Calculated properties

| Crystal | Space group | Functional | Lightness (L*) | a* | b* | Chroma C* |
|---|---|---|---|---|---|---|
| Zr$_8$Rh$_3$Ag | #123 | DFT-r2SCAN | 81 | -1 | 2 | 3 |
| Mg$_6$AgIn$_5$ | #65 | DFT-r2SCAN | 93 | -2 | -1 | 2 |
| LiLuCuAl | F-43m | DFT-r2SCAN | 74 | 0.00 | 3 | 3 |
| CaLaCu10 | Pmmm | DFT-r2SCAN | 81 | 3 | 7 | 7 |